First-principles data

- TaCaN$_{2}$ [#166]: DFT-r2SCAN shear modulus 158 GPa, Young's modulus 380 GPa